r²SCAN+rVV10 gives hexagonal AgAc₃SiSe₇ (P6₃) a net magnetic moment μ of 0.00 μB/atom.
DFT-HSE06 predicts that monoclinic Ca₃UO₁₀C₂ (P2₁/c) has a ΔEf of -2.71 eV per atom.
DFT-HSE06 gives tetragonal In₃₁MoO₃₂ (indium molybdenum oxide) (P4mm) a calculated energy gap of 1.04 eV.
DFT-r2SCAN gives the (1 1 2) face of orthorhombic VW intermetallic (Imma) a surface energy per unit area of 3.15 J/m^2.
DFT-r2SCAN gives the (0 0 1) face of orthorhombic Ti₃Mo₂Tc₂ intermetallic (Cmcm) a surface energy per unit area of 2.54 J/m^2.
DFT-r2SCAN gives monoclinic Mo₂Pd intermetallic (C2/m) a ΔEf of -0.01 eV per atom.
r²SCAN+rVV10 predicts that a monoclinic Zn₁₂Mg₂CaGeF₃₂(1 0 0) slab (C2) has a surface energy per unit area of 0.80 J/m^2.
DFT-r2SCAN gives monoclinic Al₁₀Ga₂BeZn₅O₂₄ (C2) a calculated energy gap of 4.63 eV.